Formula & Symmetry & Theory & Magnetic moment [μB/atom] \\
\hline
GaO(OH) & P21/c & r²SCAN & 0.00 \\
YRuB2 & Pnma & GGA-PBE & 0.00 \\
Ra3CoScO6 & I4mm & r²SCAN & 0.00 \\
LiPt2Ga & Fm-3m & GGA-PBE & 0.00 \\
Cu2HgSnS4 & I-42m & r²SCAN & 0.00 \\
ZnGaTeI & P-3m1 & r2SCAN+rVV10 & 0.00 \\
PbInBr3 & Cmcm & r2SCAN+rVV10 & 0.00 \\
BeGa2Te4 & I-4 & r2SCAN+rVV10 & 0.00 \\
LaMgI5 & Cmcm & r2SCAN+rVV10 & 0.00 \\
CsGdO2 & R3m & r²SCAN & 0.00 \\
ThGeSe & I4/mmm & r2SCAN+rVV10 & 0.00 \\
La3Ru & Pnma & GGA-PBE & 0.00 \\